* LaNiGa3 (space group I4mm), gallium-site tin (Sn_{Ga}) (6-fold site), 1 of 15 replaced: DFT-r2SCAN a-axis length 4.309 Å, lattice parameter c 10.26 Å, average distance from the impurity site to the 2 nearest atoms 2.504 Å, per-atom volume change ΔV/V_0 1.687 %
* Cu2TlAlSe4 (space group I-4), aluminum-site tin (Sn_{Al}), 1 of 4 replaced: DFT-r2SCAN a-axis length 5.777 Å, lattice parameter c 11.60 Å, average distance from the impurity site to the 4 nearest atoms 2.604 Å, per-atom volume change ΔV/V_0 2.526 %
* Ti5Se4 (space group I4/m), selenium-site phosphorus (P_{Se}), 1 of 12 replaced: DFT-r2SCAN a-axis length 9.670 Å, lattice parameter c 3.498 Å, average distance from the impurity site to the 6 nearest atoms 2.511 Å, per-atom volume change ΔV/V_0 -0.167 %
* SnGe2Si5 (space group I-42m): DFT-r2SCAN a-axis length 5.639 Å, lattice parameter c 11.24 Å